Computed values

a learned potential, quasi-harmonic to first order, on a structure that the potential relaxed and DFT didn't predicts that layered LiVO2 [R-3m] has a mean linear thermal expansivity at 300 K calculated with a machine-learned force field (MLFF) of 17.6 ppm/°C, a MLIP-predicted mode-averaged Gruneisen parameter at T = 300 K of 1.78, a thermal pressure coefficient at 300 K from a machine-learning potential of 6.41 MPa/K, a linear thermal expansion coefficient along the a axis at 300 K from a machine-learning potential of 17.7 ppm/°C, a linear thermal expansion coefficient along the b axis at 300 K from a machine-learned potential of 17.7 ppm/°C and a MLIP-predicted c-axis CTE at 300 K of 17.4 ppm/°C. a calculation of effective masses (r2SCAN on HSE06+D3's structure, without spin-orbit coupling) gives Zn3In2Te6 [R3] a hole effective mass in the lightest direction of 0.89 m_e, a highest hole effective mass in any crystal direction of 0.90 m_e, a splitting between the top two valence bands at the VBM of 0.00 eV, a smallest splitting between the lowest and next conduction bands near the conduction band minimum of 0.74 eV, a smallest separation ΔE_min to the next band for near-edge hole states of 0.00 eV and an average effective mass of the heavier carrier (r2SCAN) of 0.90 m_e. HSE06 hybrid DFT gives V4MoO13 [Pmm2] a calculated minimum direct energy gap of 2.73 eV. r2SCAN meta-GGA predicts that BiPaO4 [R-3m] has a magnetic moment of 0.00 Bohr magnetons per atom.